Computed values

PBEsol predicts that C randomly substituted for N in TaN [Fm-3m] (defect-to-lattice-site ratio 12.0:100, corresponding to 24% of the nitrogen positions) (remark: the perfect host distorts too) has a density of states at the Fermi level of 0.32 states/(eV atom).
r²SCAN+rVV10 predicts that the etch step (*N)2(*NH)SiF + HF(g) → (*N)2SiF2···*NH2 (HF adding across the Si-N back bond (to *NH), with a neighbouring group of the surface as the proton's relay) on (0001) surface of β-Si3N4 terminated by OH (6.0 nm⁻²) and NH (6.0 nm⁻²) (in-plane cell area of 1.50 nm²) (remark: the surface is metastable, as it has a lower form) has a length of the new Si-F bond in the product of 1.70 Å, a length of the new O-H bond in the product of 0.97 Å and a length of the new N-H bond in the product of 1.03 Å.
scalar-relativistic LDA predicts that a free pair of neutral nickel and bromine atoms (zero of energy at infinitely separated atoms, lowest electronic state obtained) (remark: not checked against measurements) has an interaction energy (2 Å apart) of -4.258 eV.
RPBE at r²SCAN's lattice predicts that a H–vacancy defect pair (H_{i}–V_{O}) in monoclinic ZrO2 (charge +1, at a 3-fold site of O, C1 symmetry, local vibrational mode: the highest of 2) (remark: the H fills the vacancy) has a harmonic wavenumber of 1319 cm-1.
harmonic transition-state theory on RPBE//rev-vdW-DF2 predicts that the reaction Sc(CH3CH(CH2)CH3)Cp2* + H* → ScCp2* + CH3CH(CH3)CH3* on Al/Sc-terminated Al3Sc(111) (remark: a pose with a barely broken bond is lower) has a log10 of the forward rate constant in s⁻¹ (200 °C, per site at unit coverages) of 4.6, a log10 of the forward rate constant in s⁻¹ (300 °C, per site at unit coverages) of 6.2 and a log10 of the forward rate constant in s⁻¹ (400 °C, per site at unit coverages) of 7.2.
rev-vdW-DF2 gives Ta(CH3)Cl2(a) → Ta(CH3)Cl(a) + Cl(a) on the Al-terminated (110) face of Al3Ta a Ta-Cl distance in the transition state (breaking bond) of 4.10 Å, a magnitude of the transition state's imaginary frequency (rigid slab) of 35 cm-1, a net Bader charge on the adsorbate in the transition state of -1.81 e and a zero-point correction to the forward barrier of -0.04 eV.
PBEsol + non-self-consistent spin-orbit coupling on rescaled r²SCAN geometries predicts that a freestanding [100]-oriented nanowire, 0.79 nm in diameter, of Nb [Im-3m] (9 atoms per unit cell, T = 300 K, transport along the wire axis) (remark: not checked against measurements; functionals differ widely on its moments; the k-mesh may miscount a channel; run without spin, though it may be magnetic) has a ballistic conductance of 15.7 G₀, a ballistic conductance per cross-sectional area of 2.50 ×10¹⁵ S/m², a ratio to the bulk's ballistic conductance per area of 1.27 and a ratio to the bulk's conductivity (at the same constant relaxation time) of 0.846.
r2SCAN gives SnO2 (tetragonal, P42/mnm) with 6.25% W occupancy of the Sn site (1.7×10²¹ cm⁻³) (periodic neutral impurities, r2SCAN lattice of the undoped host, spin-orbit coupling neglected) (remark: not checked against measurements; dopant states pin the Fermi level, so the carrier count is an estimate) a shift of the valence band edge on doping (aligned at the host's cores) of -0.049 eV, a spectral weight kept by the valence band edge of 99 %, a share of the valence band edge on W of 0.0 %, a spin splitting of the valence band edge (minority minus majority) of 0.003 eV, a shift of the conduction band edge on doping (aligned at the host's cores) of 0.158 eV and a spectral weight kept by the conduction band edge of 81 %.